First-principles data

Fe4Pt3CuNi [Cm] by BEEF-vdW (remark: doubtful: it includes the strain energy of another functional's geometry) => enthalpy of mixing ΔH_mix from the C2/m end members Fe4Pt3Ni2 and Fe4Pt3Cu2 -0.233 meV atom⁻¹